First-principles data

[MACE-MPA-0 (machine-learned potential)] β-iron monoboride, biaxially strained by +2.4% in the (100) plane: strain-induced change in total energy = 13.09 meV/atom, avg. in-plane stress (+ = tension) = 10.73 GPa
[GFN1-xTB (tight binding)] cubic ScTi3N4 [Pm-3m], biaxially strained by -2% in the (001) plane: strain-induced change in total energy = 7.138 meV/atom, avg. in-plane stress (+ = tension) = -6.949 GPa
[SevenNet-0+D3(BJ) (machine-learned potential)] PbGeO3 [Pm-3m], +2% uniaxial strain along [001]: strain-induced change in total energy = 2.237 meV/atom, uniaxial tensile stress (negative in compression) = 3.060 GPa
[GFN1-xTB (tight binding)] trigonal SnSi5C6 [P3m1], biaxially strained by +1.5% in the (10-10) plane: strain-induced change in total energy = 6.982 meV/atom, avg. in-plane stress (+ = tension) = 6.285 GPa
[SevenNet-l3i5 (machine-learned potential)] monoclinic ZrTi5N6 [C2/m], under biaxial strain of +2% in the (001) plane, other dimensions fixed: strain-induced change in total energy = 16.07 meV/atom, avg. in-plane stress (+ = tension) = 12.27 GPa
[Tersoff (force field)] tetragonal Ge3Si [P-4m2], biaxially strained by -2% in the (100) plane: strain-induced change in total energy = 10.54 meV/atom, avg. in-plane stress (+ = tension) = -3.968 GPa
[CHGNet 0.3.0 (machine-learned potential)] rhombohedral MgZnO2 [R-3m], sheared by +1.2% between the [11-20] and [1-100] axes: strain-induced change in total energy = 0.320 meV/atom, shearing stress = 0.856 GPa
[r2SCAN] wurtzite InN [P63mc], +1% biaxial strain in the (11-20) plane: strain-induced change in total energy = 2.051 meV/atom, avg. in-plane stress (+ = tension) = 2.261 GPa
[PBEsol] monoclinic YScInN3 [C2/m], sheared by +0.75% between the [010] and [001] axes: strain-induced change in total energy = 0.282 meV/atom, shearing stress = 0.950 GPa
[r2SCAN+D4] rhombohedral GaAlP2 [R3m], under biaxial strain of +3.6% in the (0001) plane, other dimensions fixed: strain-induced change in total energy = 34.53 meV/atom, avg. in-plane stress (+ = tension) = 7.026 GPa
[PBE0] trigonal tin dioxide [P3121], biaxially strained by -0.5% in the (10-10) plane (remark: doubtful: it includes the strain energy of another functional's geometry): strain-induced change in total energy = -0.229 meV/atom
[PET-OMAD-S+D3(BJ) (machine-learned potential)] hexagonal WMoSe4 [P-6m2], biaxially strained by -1.2% in the (0001) plane: strain-induced change in total energy = 4.242 meV/atom, avg. in-plane stress (+ = tension) = -3.080 GPa
[GFN1-xTB (tight binding)] trigonal Mo2S3Se [P3m1], +1% uniaxial strain parallel to [1-100] (remark: doubtful: it relaxed to a cell whose proportions differ from the given one's by over 8%): strain-induced change in total energy = 0.735 meV/atom, uniaxial tensile stress (negative in compression) = 1.262 GPa
[PBEsol] PdAuSn8 [C222], +2% biaxial strain in the (001) plane, other dimensions held (remark: doubtful): strain-induced change in total energy = 8.429 meV/atom
[rigid-ion Morse (force field)] monoclinic Sc3AlO6 [Cm], -1.6% uniaxial strain parallel to [010]: strain-induced change in total energy = 2.339 meV/atom, uniaxial tensile stress (negative in compression) = -4.167 GPa
[MACE-MPA-0 (machine-learned potential)] SnSiO4 [P2], -1.6% biaxial strain in the (100) plane: strain-induced change in total energy = 1.390 meV/atom, avg. in-plane stress (+ = tension) = -0.938 GPa
[SevenNet-l3i5 (machine-learned potential)] rhombohedral bismuth ferrite [R3c], biaxially strained by +1.5% in the (0001) plane: strain-induced change in total energy = 4.769 meV/atom, avg. in-plane stress (+ = tension) = 3.906 GPa
[PBEsol] orthorhombic HfZrTi2O8 [C222], [001] axis strained by +1.6%, remaining dimensions unchanged: strain-induced change in total energy = 2.516 meV/atom, uniaxial tensile stress (negative in compression) = 4.382 GPa
[MACE-MPA-0 (machine-learned potential)] rhombohedral magnesium metagermanate [R32], biaxially strained by +1.6% in the (11-20) plane: strain-induced change in total energy = 4.930 meV/atom, avg. in-plane stress (+ = tension) = 4.812 GPa
[PBE] tetragonal Ca3Cu2O4Cl2 [I4/mmm], biaxially strained by -0.5% in the (001) plane: strain-induced change in total energy = 0.534 meV/atom, avg. in-plane stress (+ = tension) = -1.166 GPa
[MEAM (force field)] monoclinic Ni3Al4 [C2/m], [010] axis strained by +2%, remaining dimensions unchanged (remark: doubtful: it relaxed to a cell whose proportions differ from the given one's by over 8%): strain-induced change in total energy = 2.828 meV/atom, uniaxial tensile stress (negative in compression) = 3.206 GPa
[rev-vdW-DF2] trigonal GeBiSb3Te7 [P3m1], under biaxial strain of -3.6% in the (0001) plane, other dimensions fixed: strain-induced change in total energy = 27.43 meV/atom, avg. in-plane stress (+ = tension) = -4.136 GPa
[PBE] akimotoite (magnesium metasilicate) [R-3], biaxially strained by -3% in the (0001) plane: strain-induced change in total energy = 28.37 meV/atom, avg. in-plane stress (+ = tension) = -17.51 GPa
[PBE] monoclinic Cd2Hg2SeTe3 [Cm], sheared by +2.25% between the [100] and [010] axes: strain-induced change in total energy = 0.592 meV/atom, shearing stress = 0.244 GPa
[PET-OMAD-S (machine-learned potential)] orthorhombic BeGeCTe [I212121], -0.8% uniaxial strain parallel to [100]: strain-induced change in total energy = 0.296 meV/atom, uniaxial tensile stress (negative in compression) = -0.705 GPa
[GFN1-xTB (tight binding)] delta′-dititanium nitride, biaxially strained by -1.5% in the (100) plane: strain-induced change in total energy = 2.375 meV/atom, avg. in-plane stress (+ = tension) = -2.722 GPa
[SevenNet-l3i5 (machine-learned potential)] monoclinic KNaCo4Se4 [C2/m], biaxially strained by -0.75% in the (001) plane: strain-induced change in total energy = 0.473 meV/atom, avg. in-plane stress (+ = tension) = -0.526 GPa
[LDA] rock-salt lead telluride [Fm-3m], biaxially strained by +0.8% in the (111) plane: strain-induced change in total energy = 0.815 meV/atom, avg. in-plane stress (+ = tension) = 0.516 GPa
[optB88-vdW] zinc-blende SiGe, biaxially strained by +0.8% in the (001) plane: strain-induced change in total energy = 1.236 meV/atom, avg. in-plane stress (+ = tension) = 1.103 GPa
[PBEsol] monoclinic K2BiCPO7 [P21/m], [100] axis strained by +4.5%, remaining dimensions unchanged: strain-induced change in total energy = 4.073 meV/atom, uniaxial tensile stress (negative in compression) = 2.011 GPa
[PBE] monoclinic SnSi3O8 [C2/m], +2% uniaxial strain parallel to [010]: strain-induced change in total energy = 4.927 meV/atom, uniaxial tensile stress (negative in compression) = 8.689 GPa
[PET-OMat-S (machine-learned potential)] hexagonal NbVN2 [P-6], under biaxial strain of +3% in the (0001) plane, other dimensions fixed: strain-induced change in total energy = 39.23 meV/atom, avg. in-plane stress (+ = tension) = 19.79 GPa